Computed values

formula; symmetry; functional; remark; formation energy [eV/atom]
CoRhNi4Al8; No. 10; PET-OMat-S (machine-learned potential); -; -0.7
BaZn2InSn; No. 129; rVV10; doubtful: it includes the strain energy of another functional's geometry; -0.4
PtCu3Zn; No. 12; GGA-PBEsol; -; -0.2
ordered WAl0.25In0.75O4; No. 2; GGA-PBEsol; -; -2.0
RhCo5Ni; R3m; PET-OMat-S (machine-learned potential); -; 0.1
ThNiAl; P-62m; HSE; doubtful: it includes the strain energy of another functional's geometry; -0.7
CaBiO2I; I4mm; LDA; -; -2.0
Mg3La3Pt2Pd; No. 189; GGA-PBEsol; -; -0.8